First-principles data

| Formula | Method | Remark | Result |
|---|---|---|---|
| titanium cobalt antimonide (110) (F-43m)/copper indium diselenide (110) (I-42d) heterojunction | r2SCAN+rVV10 with HSE06 band edges | - | valence band offset (TiCoSb relative to CuInSe2) 0.460 eV; conduction band offset (TiCoSb relative to CuInSe2) 1.12 eV |
| sodium oxide (111) (Fm-3m)/aluminum carbide (0001) (R-3m) heterojunction | r2SCAN+rVV10 with HSE06 band edges | - | valence band offset (Na2O relative to Al4C3) -1.92 eV; conduction band offset (Na2O relative to Al4C3) -0.474 eV |
| hafnium oxide (100) (Pca21)/zirconia(100) (Pca21) heterojunction | r2SCAN+rVV10 with HSE06 band edges | - | valence band offset (HfO2 relative to ZrO2) -0.102 eV; conduction band offset (HfO2 relative to ZrO2) 0.438 eV |
| P63/mmc BN(0001) on P63/mmc MoS2(0001) | r2SCAN+rVV10 with HSE06 band edges | - | valence band offset (BN relative to MoS2) -0.550 eV; conduction band offset (BN relative to MoS2) 3.52 eV |
| germanium dioxide (100) (P42/mnm)/cesium peroxide (010) (Immm) heterojunction | r2SCAN+rVV10 with HSE06 band edges | - | valence band offset (GeO2 relative to CsO) -3.07 eV; conduction band offset (GeO2 relative to CsO) -2.55 eV |
| P-3m1 MgI2(0001) on Cmc21 Ag5SbS4(110) | r2SCAN+rVV10 with HSE06 band edges | - | valence band offset (MgI2 relative to Ag5SbS4) -0.826 eV; conduction band offset (MgI2 relative to Ag5SbS4) 1.83 eV |
| lanthanum aluminate (100) (Pm-3m)/zinc germanium nitride (010) (Pna21) heterojunction | r2SCAN+rVV10 with HSE06 band edges | - | valence band offset (LaAlO3 relative to ZnGeN2) -1.55 eV; conduction band offset (LaAlO3 relative to ZnGeN2) 0.0495 eV |
| titanium dioxide (101) (P42/mnm)/indium phosphate (010) (Cmcm) heterojunction | r2SCAN+rVV10 with HSE06 band edges | - | valence band offset (TiO2 relative to InPO4) 1.10 eV; conduction band offset (TiO2 relative to InPO4) -0.0512 eV |
| lithium tantalate (11-20) (R3c)/lithium niobate (11-20) (R3c) heterojunction | r2SCAN+rVV10 with HSE06 band edges | - | valence band offset (LiTaO3 relative to LiNbO3) 0.0757 eV; conduction band offset (LiTaO3 relative to LiNbO3) 0.284 eV |
| I41/amd HfSiO4(100) on P42/mnm TiO2(110) | r2SCAN+rVV10 with HSE06 band edges | - | valence band offset (HfSiO4 relative to TiO2) -1.63 eV; conduction band offset (HfSiO4 relative to TiO2) 2.29 eV |
| lead telluride (110) (Fm-3m)/ruthenium monosilicide (110) (P213) heterojunction, lattice match 2 | r2SCAN+rVV10 with HSE06 band edges | - | valence band offset (PbTe relative to RuSi) -0.560 eV; conduction band offset (PbTe relative to RuSi) -0.871 eV |
| sodium bromide (110) (Fm-3m)/sodium telluride (110) (Fm-3m) heterojunction | r2SCAN+rVV10 with HSE06 band edges | - | valence band offset (NaBr relative to Na2Te) -1.76 eV; conduction band offset (NaBr relative to Na2Te) 0.861 eV |
| sodium fluoride (100) (Fm-3m)/barium sulfide (100) (Fm-3m) heterojunction | r2SCAN+rVV10 with HSE06 band edges | - | valence band offset (NaF relative to BaS) -4.09 eV; conduction band offset (NaF relative to BaS) 1.68 eV |
| tin disulfide (0001) (P-3m1)/SnF3(111) (Fm-3m) heterojunction | r2SCAN+rVV10 with HSE06 band edges | - | valence band offset (SnS2 relative to SnF3) 0.165 eV; conduction band offset (SnS2 relative to SnF3) -1.52 eV |
| Fm-3m BaF2(111) on R-3m YOF(01-12), fit 2 | r2SCAN+rVV10 with HSE06 band edges | - | valence band offset (BaF2 relative to YOF) -2.00 eV; conduction band offset (BaF2 relative to YOF) 0.176 eV |
| lithium bromide (100) (Fm-3m)/Ga2AsP(001) (P-4m2) [zincblende (100)] heterojunction | r2SCAN+rVV10 with HSE06 band edges | - | valence band offset (LiBr relative to Ga2AsP) -2.55 eV; conduction band offset (LiBr relative to Ga2AsP) 1.82 eV |
| magnesium fluoride (100) (P42/mnm)/calcium sulfide (100) (Fm-3m) heterojunction | r2SCAN+rVV10 with HSE06 band edges | - | valence band offset (MgF2 relative to CaS) -5.68 eV; conduction band offset (MgF2 relative to CaS) 0.557 eV |
| Pm-3m LaAlO3(110) on Pnma NdGaO3(100) | r2SCAN+rVV10 with HSE06 band edges | 4f levels left out | valence band offset (LaAlO3 relative to NdGaO3) 0.190 eV; conduction band offset (LaAlO3 relative to NdGaO3) -0.616 eV |
| strontium selenide (100) (Fm-3m)/InGaSb2(100) (P-4m2) [zincblende (110)] heterojunction, lattice match 2 | r2SCAN+rVV10 with HSE06 band edges | - | valence band offset (SrSe relative to InGaSb2) -1.47 eV; conduction band offset (SrSe relative to InGaSb2) 1.35 eV |
| barium fluoride (110) (Fm-3m)/SrBi2O4(100) (C2/m) heterojunction | r2SCAN+rVV10 with HSE06 band edges | - | valence band offset (BaF2 relative to SrBi2O4) -3.13 eV; conduction band offset (BaF2 relative to SrBi2O4) 2.17 eV |
| potassium chloride (100) (Fm-3m)/gadolinium titanate (100) (Fd-3m) heterojunction | r2SCAN+rVV10 with HSE06 band edges | 4f levels left out | valence band offset (KCl relative to Gd2Ti2O7) -0.705 eV; conduction band offset (KCl relative to Gd2Ti2O7) 1.40 eV |
| germanium dioxide (100) (P42/mnm)/titanium dioxide (100) (P42/mnm) heterojunction | r2SCAN+rVV10 with HSE06 band edges | - | valence band offset (GeO2 relative to TiO2) -0.181 eV; conduction band offset (GeO2 relative to TiO2) 0.194 eV |
| Sr3P2O8(01-12) (R-3m)/calcium titanate (100) (Pnma) heterojunction | r2SCAN+rVV10 with HSE06 band edges | - | valence band offset (Sr3P2O8 relative to CaTiO3) 0.245 eV; conduction band offset (Sr3P2O8 relative to CaTiO3) 3.85 eV |
| P42/mnm ZnF2(100) on P42/mnm CoF2(100) | r2SCAN+rVV10 with HSE06 band edges | - | valence band offset (ZnF2 relative to CoF2) -2.21 eV; conduction band offset (ZnF2 relative to CoF2) -1.02 eV |